DFT results

compound  symmetry  functional  result
GdCrReB6  Imm2  r2SCAN meta-GGA  net moment 0.73 μB per atom
B₈Se₁₂S₃I₆  P2₁/m  r2SCAN meta-GGA  volume 30.9 Å³ per atom
Na₂ReO₄F  P4₂22  DFT (PBE)  density 2.15 g/cm³; energy above competing phases 47 meV/atom; cohesive energy 4.99 eV/atom
PdF₂  Pbca  HSE06 hybrid DFT  largest atomic moment 1.44 μB; magnetisation 0.00 T; lead of parallel spins over the best other order -82 meV per magnetic atom
BiTi₆S₈  P-6  r2SCAN meta-GGA  net moment 0.00 μB per atom
Na₄P₂S₆  C2/m  r2SCAN meta-GGA  energy of formation -1.01 eV per atom
Tc₂MnAs  Fm-3m  r2SCAN meta-GGA  volume 13.5 Å³ per atom
Zr2Co3Ni  R-3m  r2SCAN meta-GGA  density 8.26 g/cm³; energy above competing phases 36 meV/atom; cohesive energy 5.30 eV/atom; states at Fermi level 0.86 per eV per atom